amorphous phase of InGaZnO4 (3 K/ps quench), Ga atom (neighbours O at 1.87, 1.89, 1.93 and 2.01 Å; H at 1.71 Å; nearest metal Zn at 2.75 Å; 1.71 Å from the defect) at an O vacancy holding one H (charge +1; as H on metal; the missing O was bonded to 1 In, 1 Ga and 2 Zn; nearest metals Zn at 1.7 Å, Zn at 1.8 Å, Ga at 2.1 Å, In at 3.0 Å and Zn at 3.2 Å) by LAK on r²SCAN geometries (remark: such values missed their lab check; a learned potential made the glass; includes a lasting rearrangement of the glass) -> ⁷¹Ga NMR quadrupolar coupling parameter C_Q 17.0 MHz, quadrupole asymmetry parameter η 0.29